Computed values

[r2SCAN+rVV10] (101) surface of α-cristobalite SiO₂ with 4.9 Q³ silanols per nm², reaction O-H* + SiMe2Cl2 → O-SiMe2Cl* + HCl (first ligand exchange), calculated in a cell of 1.63 square nanometers: ΔE_ZPE for the forward barrier from the adsorbed state = 0.00 eV, change in zero-point energy from the separated reactants to the transition state = 0.03 eV, ΔZPE_ads (pre-reaction state) = 0.03 eV, ΔZPVE from isolated reactants to isolated products = -0.10 eV